With DFT (r2SCAN), we obtain for trigonal Cs3Bi2Cl9 (P321) (remark: doubtful: it includes the strain energy of another functional's geometry) a formation energy from the elements of -1.72 eV atom⁻¹.

Calculations on a Sn_Ge center (site 5 of 5) in rhombohedral Ge13Si (R3) (1-in-52 replacement) with DFT (PBEsol) yield an energy of substitution of 0.26 eV.

Calculations on a neutral Mo-on-Se antisite (site 4 of 4) in TaNb2MoSe8 (Pmm2) (24-atom cell) with vdW-DF2 yield a density of states within about 0.4 eV of the Fermi energy of 0.519 states/eV per atom.

Calculations on a Te_P center (site 2 of 5) in monoclinic In6P5As (Pm) (1-in-10 replacement) with DFT-LDA (remark: doubtful: it includes the strain energy of another functional's geometry) yield an energy of substitution of 0.68 eV.

Calculations on an In_Al center in tetragonal ZnAl2Te4 (P-42m) (1-in-8 replacement) with DD-r2SCANH yield a theoretical maximum gap around the Fermi energy of 2.311 eV and a theoretical energy of the lowest unoccupied state relative to the highest occupied state of 2.311 eV.

Calculations on a (010)-oriented film of PtPd4Bi (ca. 8 Å thick, in the ordered crystal's own setting) with rMS-RPBEl yield a density of states within about 0.2 eV of the Fermi energy of 0.965 states/eV per atom.

Calculations on monoclinic VTaO4(001) surface (P21/c) (5.0 Å slab) with r2SCAN+D3(BJ) yield a conduction band minimum below the vacuum level of 4.39 eV.

Calculations on A15 Mo3Si with DFT-LDA yield a density of states within about 0.4 eV of the Fermi energy of 0.486 states/eV per atom.

With hybrid DFT (HSE06), we obtain for the (110) surface of HfTiCu (P4/mmm) (8.6 Å film) a theoretical E_g of 0.00 eV.

With hybrid DFT (HSE06), we obtain for Hg5O4Br2 (Ibam) a theoretical maximum gap around the Fermi energy of 1.147 eV and a theoretical energy of the lowest unoccupied state relative to the highest occupied state of 1.147 eV.

Calculations on tetragonal Cs2CaF4(001) surface (I4/mmm) (14.7 Å slab) with hybrid DFT (HSE06) yield a theoretical minimum vertical band gap of 6.982 eV.

With DFT (PBEsol), we obtain for rhombohedral RaRhF6(11-20) surface (R-3m) (3.8 Å slab) an ionization potential (IP) of 6.53 eV.

Calculations on rhombohedral BaPtAl2(11-20) surface (R3m) (10.9 Å slab) with optB88-vdW (remark: doubtful) yield a density of states within about 0.2 eV of the Fermi energy of 0.567 states/eV per atom.

Calculations on an ultrathin sheet of trigonal P (P-3m1) (thickness of 2 layers) with r2SCAN+D3(BJ) yield a conduction band minimum below the vacuum level of 4.46 eV.

Calculations on the (010) surface of TaTe2Br2 (C2/m) (12.5 Å film) with hybrid DFT (HSE06) yield a workfunction of 5.88 eV.

With hybrid DFT (HSE06), we obtain for monoclinic CaMg2Zn9 (C2/m) a density of states within about 0.4 eV of the Fermi energy of 0.253 states/eV per atom.

Calculations on trigonal Ni3PtO8 (P-3m1) with rev-vdW-DF2 yield an orientationally averaged effective hole mass (harmonic average) of 2.861 mₑ, an ω_max(Γ) of the simulation cell of 611.7 cm-1 and a mixing energy relative to NiO2 and PtO2 in the P-3m1 structure of 18.05 meV per atom.

With DFT (PBEsol), we obtain for tetragonal Zr2NbCN2(110) surface (I4/mmm) (9.0 Å slab) a workfunction of 2.71 eV.

Calculations on monoclinic Mg2Cd3SSe4 (Cm) with DFT (PBEsol) yield a theoretical maximum gap around the Fermi energy of 1.011 eV and a theoretical energy of the lowest unoccupied state relative to the highest occupied state of 1.011 eV.

Calculations on tetragonal Mg2Sc2Cu(110) surface (I4/mmm) (9.2 Å slab) with SCAN+rVV10 (remark: doubtful: it includes the strain energy of another functional's geometry) yield a γ_surf of 1.23 J/m².

Calculations on monoclinic FeNb2O6(001) surface (C2/m) (11.9 Å slab) with r2SCAN+rVV10 yield a net magnetization of 0.44 μB/atom.

With DFT-LDA, we obtain for hexagonal Y3NiCu2Al3(10-10) surface (P-62m) (12.0 Å slab) a density of states within about 0.2 eV of the Fermi energy of 0.875 states/eV per atom.

With DFT (PBEsol), we obtain for In substituting for Sb (8-fold site) in Ce3TiSb5 (P63/mcm) (1 in 20) a density of states within about 0.4 eV of the Fermi energy of 2.710 states/eV per atom, a spin polarization P close to the Fermi level of 46.11 %, a cell spin magnetic moment of 7.489 μ_B and a largest atomic spin magnetic moment of 0.592 μ_B.

With Stillinger-Weber (force field), we obtain for monoclinic Zn3Hg2Se2Te3 (Cm) a Θ_D (elastic) of 194.7 K.

With DFT (r2SCAN), we obtain for rock-salt PuBi (remark: not the ground state) a net magnetization of 2.52 μB/atom.

With PBEsol+DMFT, we obtain for tetragonal Pt4Pd4Zn (I4/mmm) a max. long-lived d moment (PM state) of 0.068 μ_B, a largest instantaneous d-shell magnetic moment of 0.730 μ_B and a ratio of the quasiparticle effective mass to the band mass of 1.051.

Calculations on the (100) surface of V3W3Mo (P-1) (9.2 Å film) with MACE-MPA-0 (machine-learned potential) yield a γ_surf of 3.82 J/m².

With DFT (PBEsol), we obtain for RbNaCuAs (Ama2) (remark: doubtful) an average ε_∞ of 8.249 and a long-wavelength refractive index n_∞ averaged over polarisation directions of 2.872.

With MACE-MPA-0+D3(BJ) (machine-learned potential), we obtain for a v_P^× center in tetragonal InPO4 (I41/amd) (36-atom supercell, elemental reference states) an E_f of 12.02 eV.

Calculations on a neutral N vacancy (next to 3 Ta and 3 W) in Ta2WN3 (P-6m2) (24-atom cell, from the pure elements) with SevenNet-l3i5 (machine-learned potential) yield an E_f of 1.92 eV.

With LDA+U, we obtain for SrCuO4 (P-1) (remark: doubtful) an orientationally averaged effective hole mass (harmonic average) of 4.978 mₑ.

With DFT (r2SCAN), we obtain for monoclinic Fe13Si2(001) surface (C2/m) (14.0 Å slab) a net magnetization of 2.30 μB/atom.